- GaAs(111)B-2×2 free of foreign adsorbates, neutral Se atom on As's site, cell cross-section 1.66 nm² parallel to the surface: RPBE//r2SCAN+rVV10 (remark: r2SCAN+rVV10 missed its lab check; includes a rearrangement of the surface; its electronic state is in doubt) segregation energy from the fifth to the third atomic layer (negative if favorable) 0.00 eV